## tetragonal InCu2Sb in No. 123
rSCAN results
remark: doubtful: it includes the strain energy of another functional's geometry
ΔHf: 0.21 eV per atom

## cubic LaCu5 in No. 216
LDA+SOC results
ΔHf: -0.08 eV per atom
measured: LaCu5 (P6/mmm): formation enthalpy = -75.7 kJ/mol (298 K)